Calculated properties

## W on Ga's site with added H near the interface of amorphous SiO2 on β-Ga2O3(-201), 2.6 Å into the β-Ga2O3 from interface 1
TASK results
remark: one site in one model; not checked against measurements
(+4/+3) charge-state transition level above the valence-band edge of β-Ga2O3: 0.91 eV
(+3/+2) charge-state transition level above the valence-band edge of β-Ga2O3: 1.99 eV

## oxygen vacancy near the a-Al2O3/β-Ga2O3(-201) interface, 3.1 Å into the amorphous Al2O3 from interface 1, at a site bonded to 3 Al
HSE06 results
remark: one site in one model; one charge is only metastable; a lower structure may be missing; this method missed its lab check
(+2/+1) charge-state transition level above the valence-band edge of β-Ga2O3: 5.17 eV
transition level below conduction band of β-Ga2O3 (+2/+1): -0.98 eV
Et − Ev (+2/+1), a-Al2O3: 4.49 eV
E_CBM(a-Al2O3) − ε(+2/+1): 0.95 eV
(+2/0) charge-state transition level above the valence-band edge of β-Ga2O3: 4.73 eV
transition level below conduction band of β-Ga2O3 (+2/0): -0.54 eV